Compound; Symmetry; Method; Result
Rb2KSbBr6; P21/c; r2SCAN+rVV10; "minimum Sb–Br interatomic distance 2.80 Å; minimum K–Br interatomic distance 3.15 Å; minimum Rb–Br interatomic distance 3.40 Å"
C11H11N3O2; Cc, #9; r2SCAN+rVV10; heat of formation -0.16 eV/atom
Ag2PtPdBa8; P2/m, #10; r2SCAN; D(EF) 0.62 per eV per atom
AlHf8; I4/mmm, #139; r2SCAN; "minimum Hf–Al interatomic distance 3.09 Å; dNN(Hf–Hf) 3.10 Å"